First-principles data

r²SCAN gives Zr_Ti in TiMo₂ (Fmmm) (Zr doping level: 25%) an average DOS within approximately ±0.4 eV of the Fermi level of 0.909 states/eV per atom.

r²SCAN predicts that Fe substituting for Cu (12-fold site) in Cu2Sb (P4/nmm) (1 in 16) has an average DOS within approximately ±0.4 eV of the Fermi level of 0.315 states/eV per atom, a DOS spin polarization near EF of -13.65 % and a largest local spin magnetic moment μ_spin of 2.483 μ_B.